{"formula": "TaMoN2", "sg": "#164", "case": "Ta(Mo)^{0} (site 1 of 2), 32-atom simulation cell", "xc": "r²SCAN", "mean density of states in a window of roughly ±0.4 eV centred on E_F [states/eV per atom]": 0.398}